Simulation summary

Q: What does DD-RSH-CAM with spin-orbit coupling give for beta-Sr2SiO4 (P21/c)?
A: The calculated DD-RSH-CAM direct–fundamental gap difference Eg,dir − Eg is 0.03 eV.

Task: estimate the DD-RSH-CAM result for CaSi2O5 (P-1).
Answer: calculated DD-RSH-CAM direct–fundamental gap difference Eg,dir − Eg 0.25 eV